- ordered Hf₀.₇₅Ti₀.₂₅C [Pm3̄m], B-on-C substitution (next to 4 Hf and 2 Ti), 1 in 16: GGA-PBEsol electronic density of states near the Fermi level (within about 0.4 eV) 0.171 states/eV per atom
- Cd2ZnTe3 [I-4m2], (100) surface, 4.6 Å film: PBE+D3(BJ) calculated VBM–CBM gap 2.23 eV
- B1 NbC(001) surface, 9.0 Å film: GGA-PBE work function 3.57 eV; vs measured: NbC (Fm-3m): work function 3.8 eV
- VNbS₄ [Cmmm]: GGA-PBE electronic density of states near the Fermi level (within about 0.2 eV) 0.649 states/eV per atom
- BaPbTi₂O₆ [R3m]: GGA-PBE calculated VBM–CBM gap 2.61 eV
- GaN, neutral H in an interstitial position, 36-atom cell, Ga-rich: GGA-PBEsol E_f 2.78 eV
- Bi₂AsSbSe₃Te₃, 2D sheet: GGA-PBEsol (remark: doubtful) E_vac − E_CBM 4.77 eV
- delafossite LuAgO₂, Na-on-Ag substitution, 1 in 7: r²SCAN (remark: doubtful: it includes the strain energy of another functional's geometry) substitutional energy -1.81 eV
- Ca₂Ge [I4/mmm], neutral vacant Ca site, under +1.5% of biaxial strain in the (001) plane, 24-atom cell, Ca-rich: PET-OMat-S+D3(BJ) (machine-learned potential) E_f 2.85 eV
- BaPbCaWO₆ [I4̄]: GGA-PBE (remark: doubtful: the cell and its end members may not have kept one structure) excess enthalpy over a mechanical mixture of I4/m Ba₂CaWO₆ and I4/m Pb₂CaWO₆ 0.357 meV/atom
- ordered AlP₀.₇₅Sb₀.₂₅ [Amm2], neutral Sb-on-Al antisite defect (next to 2 P and 2 Sb), 32-atom cell, from the pure elements: LDA (remark: doubtful: it includes the strain energy of another functional's geometry) E_f 2.44 eV
- TaNb₂P₃ [Cc]: GGA-PBEsol (remark: without LO-TO splitting) highest optical phonon frequency at Γ 417 cm^-1
- GaTe [R3m], sheet, 3 layers: PET-MAD-S 1.6+D3(BJ) (machine-learned potential) cleavage energy 0.28 J m-2
- PbTiCl₆ [R3]: PBE+D3(BJ) volume 27.2 A^3/atom
- rock-salt ZrC(110) surface, 8.3 Å film: optB86b-vdW electronic density of states near the Fermi level (within about 0.2 eV) 0.455 states/eV per atom
- InGa4PSb4 [Cm]: SevenNet-0 (machine-learned potential) bulk modulus K 43 GPa